Computed values

compound  symmetry  system  theory  shortest Ar-Zr distance [Å]  shortest Ar-Si distance [Å]  distance of Ar from the nearest ideal Si site (a vacated one) [Å]
ZrSi2  Cmcm  Ar migration by the interstitial mechanism, at rest Ar takes a site of Si and pushes that atom out, at the highest saddle for diffusion along [100], Ar next to 3 Zr and 8 Si, host Si displaced off the lattice sites  r2SCAN meta-GGA  2.59  2.67  0.85